First-principles data

PET-MAD-S 1.6 (machine-learned potential) run on ordered Si₀.₅Sn₀.₅ in P6₃mc, hexagonal, uniaxial [11̄00] strain of +2% finished: min. optical phonon freq. at Γ (imag. as negative) = 52.80 cm^-1
PET-OMat-S (machine-learned potential) run on CoCdO₂ in Pmc2₁, orthorhombic (remark: without LO-TO splitting) finished: highest-frequency Γ mode without LO–TO splitting = 501 cm^-1
DFT-PBEsol run on cubic double perovskite MgSr2TeO6 in Fm-3m finished: average volume per atom = 12.4 A^3/atom
SevenNet-0 (machine-learned potential) run on Ba2SbF in P4/mmm finished: C44 = 9.58 GPa, Voigt-Reuss-Hill Poisson ratio ν_VRH = 0.306, longitudinal wave velocity of the polycrystalline aggregate = 3.140 km s⁻¹, transverse acoustic velocity vT in polycrystalline form = 1.659 km s⁻¹, θD from the mean sound velocity = 166.9 K
SevenNet-0 (machine-learned potential) run on Pb₄C₃Ge in P4̄m2, tetragonal, (001) in-plane biaxial strain of +2% (remark: doubtful: it relaxed to a cell whose proportions differ from the given one's by over 8%) finished: total energy per atom referenced to zero strain = 2.958 meV/atom, average of the two in-plane principal stresses (tension taken as positive) = 1.059 GPa
vdW-DF run on MgSO in R3m, rhombohedral, (0001) in-plane biaxial strain of +1.6% finished: total energy per atom referenced to zero strain = 3.077 meV/atom, average of the two in-plane principal stresses (tension taken as positive) = 2.039 GPa
DFT-PBEsol run on SnTiBa₂O₆ in P4/mmm, tetragonal (remark: doubtful) finished: harmonic average of the effective mass of holes over crystal directions = 1.148 m₀
DFT-PBE run on ordered Sc₀.₅Al₀.₅N in P3m1, trigonal, uniaxial [112̄0] strain of +1.2% finished: total energy per atom referenced to zero strain = 0.941 meV/atom, longitudinal stress in uniaxial tension (+) or compression (−) = 2.034 GPa